HSE gives La2Rh2Ag [P2/m] a Debye temperature (elastic) of 183.3 K.
PET-OMat-S (machine-learned potential) predicts that Ba2CaMgZn2Se6 [C2/m] has a Debye temperature (elastic) of 213.2 K.
AM05 predicts that Hg3NBr3 [Pm] has a Debye temperature (elastic) of 117.5 K.
GGA-PBEsol predicts that the lithium copper rhodium sulfide Li2CuRh3S6 [R-3] has a Debye temperature (elastic) of 340.1 K.
GGA-PBEsol predicts that ZrTaN2 [P-3m1] has a Debye temperature (elastic) of 617.2 K.
GGA-PBEsol predicts that Cd3Zn2S4Se [R3m] has a Debye temperature (elastic) of 242.3 K.
GGA-PBEsol predicts that the Ti-Mo-W-Al compound Ti4MoWAl6 [C2/m] has a Debye temperature (elastic) of 473.4 K.
r²SCAN predicts that SbRuO3 [R3c] has a Debye temperature (elastic) of 342.7 K.